First-principles data

## Sb2Se2Te, free-standing 2D crystal, isotropic in-plane strain of +1.5%
PBE results
energy relative to the unstrained structure: 2.999 meV/atom
mean in-plane 2D stress (positive = tensile): 1.200 N/m

## trigonal ordered W0.375Mo0.625N (space group P3m1), under 6 GPa
PW91 results
D(E) averaged from about 0.4 eV below to about 0.4 eV above E_F: 0.377 states/eV per atom